1. barium cobalt rhenium oxide Ba4CoRe2O12 [#166], 300 K: r2SCAN+U lattice thermal conductivity κ_L in the a direction 3.4 W/m·K, LTC along the b-axis 3.4 W/m·K, phonon thermal conductivity parallel to c 2.4 W/m·K
2. rubidium iron sulfide Rb3Fe2S4 [#62], 300 K: r2SCAN+rVV10 phonon thermal conductivity (κ_ph) 0.86 W/m·K, lattice thermal conductivity κ_pure of isotopically pure material 0.87 W/m·K, lattice thermal conductivity at a grain size of 100 nm 0.69 W/m·K, lattice thermal diffusivity 0.59 mm²/s, volumetric heat capacity at constant volume 1.45 MJ/(m³ K), anharmonic phonon line width in % of frequency (heat-capacity-weighted average) 3.2
3. Tb2GeB2O8 [#60], 600 K: DFT-r2SCAN lattice thermal conductivity κ_L in the a direction 3.7 W/m·K, LTC along the b-axis 3.8 W/m·K, phonon thermal conductivity parallel to c 2.4 W/m·K
4. HfZr2Ni4Bi2Sb2 [#121], 300 K: DFT-r2SCAN phonon thermal conductivity (κ_ph) 6.0 W/m·K, lattice thermal conductivity κ_pure of isotopically pure material 6.1 W/m·K, lattice thermal conductivity at a grain size of 100 nm 3.3 W/m·K, lattice thermal diffusivity 3.2 mm²/s, volumetric heat capacity at constant volume 1.90 MJ/(m³ K), anharmonic phonon line width in % of frequency (heat-capacity-weighted average) 0.72
5. Cu2GeS3 [Imm2], at 300 K: DFT-r2SCAN lattice thermal conductivity κ_L in the a direction 7.6 W/m·K, LTC along the b-axis 7.2 W/m·K, phonon thermal conductivity parallel to c 6.4 W/m·K [experiment: Cu2GeS3 (high-temperature modification, F-43m): thermal conductivity = 1.2 W/(m K) (sample with excess chalcogen), thermal conductivity = 1.2 W/(m K) (sample with excess S)]
6. BaCuSi2O6 [#142], 600 K: DFT-r2SCAN phonon thermal conductivity (κ_ph) 1.4 W/m·K, lattice thermal conductivity κ_pure of isotopically pure material 1.4 W/m·K, lattice thermal conductivity at a grain size of 100 nm 1.4 W/m·K, lattice thermal diffusivity 0.53 mm²/s, volumetric heat capacity at constant volume 2.61 MJ/(m³ K), anharmonic phonon line width in % of frequency (heat-capacity-weighted average) 7.0
7. lithium calcium nitride LiCaN [#62], 300 K: DFT-r2SCAN lattice thermal conductivity κ_L in the a direction 8.2 W/m·K, LTC along the b-axis 12 W/m·K, phonon thermal conductivity parallel to c 6.9 W/m·K
8. silver chromium hafnium sulfide AgCrHfS4 [#74], 600 K: DFT-r2SCAN lattice thermal conductivity κ_L in the a direction 1.9 W/m·K, LTC along the b-axis 1.7 W/m·K, phonon thermal conductivity parallel to c 1.2 W/m·K
9. CdGaPS [#160], 600 K: DFT-r2SCAN phonon thermal conductivity (κ_ph) 8.0 W/m·K, lattice thermal conductivity κ_pure of isotopically pure material 8.2 W/m·K, lattice thermal conductivity at a grain size of 100 nm 4.6 W/m·K, lattice thermal diffusivity 4.5 mm²/s, volumetric heat capacity at constant volume 1.79 MJ/(m³ K), anharmonic phonon line width in % of frequency (heat-capacity-weighted average) 1.8
10. calcium zinc hafnium sulfide Ca2ZnHfS5 [#36], 300 K: DFT-r2SCAN lattice thermal conductivity κ_L in the a direction 2.7 W/m·K, LTC along the b-axis 0.98 W/m·K, phonon thermal conductivity parallel to c 0.78 W/m·K
11. gallium aluminum chromium oxide Ga2AlCrO6 [#146], 300 K: r2SCAN+U lattice thermal conductivity κ_L in the a direction 15 W/m·K, LTC along the b-axis 15 W/m·K, phonon thermal conductivity parallel to c 17 W/m·K
12. zinc titanium oxide Zn2Ti3O8 [#212], 600 K: DFT-r2SCAN phonon thermal conductivity (κ_ph) 4.1 W/m·K, lattice thermal conductivity κ_pure of isotopically pure material 4.1 W/m·K, lattice thermal conductivity at a grain size of 100 nm 2.7 W/m·K, lattice thermal diffusivity 1.2 mm²/s, volumetric heat capacity at constant volume 3.37 MJ/(m³ K), anharmonic phonon line width in % of frequency (heat-capacity-weighted average) 6.0
13. In7GeIrO8 [#216], 600 K: DFT-r2SCAN phonon thermal conductivity (κ_ph) 2.7 W/m·K, lattice thermal conductivity κ_pure of isotopically pure material 2.7 W/m·K, lattice thermal conductivity at a grain size of 100 nm 1.9 W/m·K, lattice thermal diffusivity 1.0 mm²/s, volumetric heat capacity at constant volume 2.56 MJ/(m³ K), anharmonic phonon line width in % of frequency (heat-capacity-weighted average) 7.9
14. nickel palladium sulfide NiPd3S4 [#84], 600 K: DFT-r2SCAN lattice thermal conductivity κ_L in the a direction 10 W/m·K, LTC along the b-axis 10 W/m·K, phonon thermal conductivity parallel to c 8.0 W/m·K
15. paracelsian-type SrGa2Si2O8, 300 K: DFT-r2SCAN phonon thermal conductivity (κ_ph) 3.0 W/m·K, lattice thermal conductivity κ_pure of isotopically pure material 3.0 W/m·K, lattice thermal conductivity at a grain size of 100 nm 2.1 W/m·K, lattice thermal diffusivity 1.5 mm²/s, volumetric heat capacity at constant volume 2.04 MJ/(m³ K), anharmonic phonon line width in % of frequency (heat-capacity-weighted average) 1.6